DFT results

Calculations on monoclinic CaBi$_{4}$S$_{7}$ (Cm, monoclinic) with r²SCAN+rVV10 yield a field gradient Vzz (Ca) of -1.70 ×10²¹ V/m², a field gradient's asymmetry (Ca) of 0.29, a quadrupole coupling size (Ca) of 1.68 MHz and a highest NQR line (Ca) of 0.356 MHz.

Calculations on YAu2Sn (Fm-3m) with DFT-r2SCAN yield a colour CIELAB (L*) of 86, a colour CIELAB (a*) of 0.00, a colour CIELAB (b*) of 9 and a colour CIELAB (C*) of 9.

With DFT-r2SCAN, we obtain for Mg2Pd3In (P-3m1) a formation energy of -0.71 eV/atom.

Calculations on orthorhombic Y$_{2}$Ir$_{3}$Ge$_{5}$ (Cmc2$_{1}$, orthorhombic) with DFT-r2SCAN yield a resistivity times mean free path along worst axis of 60.5 ×10⁻¹⁶ Ω m².

Calculations on orthorhombic Ce$_{2}$Ir$_{3}$Ge$_{5}$ (Ibam, orthorhombic) with DFT-r2SCAN yield a states at the Fermi level of 0.59 per eV per atom.

Calculations on CsV4Se8O24Cl (I4) with r²SCAN+U yield a field gradient Vzz (Cs) of -8.51 ×10²¹ V/m², a field gradient's asymmetry (Cs) of 0.00, a quadrupole coupling size (Cs) of 0.706 MHz, a highest NQR line (Cs) of 0.151 MHz, a field gradient Vzz (V) of 2.56 ×10²¹ V/m² and a field gradient's asymmetry (V) of 0.46.

With DFT-r2SCAN, we obtain for hexagonal La$_{3}$RhAl$_{3}$Si$_{2}$ (P$\bar{6}$2m, hexagonal) a field gradient Vzz (Al) of -2.68 ×10²¹ V/m², a field gradient's asymmetry (Al) of 0.17, a quadrupole coupling size (Al) of 9.48 MHz, a highest NQR line (Al) of 2.83 MHz, a field gradient Vzz (Si) of -5.07 ×10²¹ V/m² and a field gradient's asymmetry (Si) of 0.00.

With DFT-r2SCAN, we obtain for monoclinic MgPdSn$_{3}$ (C2/m, monoclinic) a states at the Fermi level of 0.32 per eV per atom.

With DFT-r2SCAN, we obtain for orthorhombic Ca$_{3}$Pd$_{2}$Al$_{2}$ (Pbcm, orthorhombic) a formation energy of -0.66 eV/atom.

With DFT-r2SCAN, we obtain for cubic TiFeNiGa (F$\bar{4}$3m, cubic) a mean Bader charge (Ti) of 1.33 e, a mean Bader charge (Fe) of -0.46 e, a mean Bader charge (Ni) of -0.75 e and a mean Bader charge (Ga) of -0.12 e.

Calculations on rhombohedral GaSb (gallium antimonide) (R$\bar{3}$m, rhombohedral) with r²SCAN+rVV10 yield a field gradient Vzz (Ga) of -5.51 ×10²¹ V/m², a field gradient's asymmetry (Ga) of 0.00, a quadrupole coupling size (Ga) of 22.8 MHz, a highest NQR line (Ga) of 11.4 MHz, a field gradient Vzz (Sb) of 23.1 ×10²¹ V/m² and a field gradient's asymmetry (Sb) of 0.00.

With r²SCAN+rVV10 shifted to the HSE06 gap, we obtain for rhombohedral Na$_{2}$PbHgCl$_{6}$ (R3, rhombohedral) a refractive index at long wavelengths of 1.89, an electronic permittivity of 3.59, a refractive index at 589 nm of 1.96, a birefringence at long wavelengths of 0.017, a birefringence at 589 nm of 0.017 and a Abbe number of 18.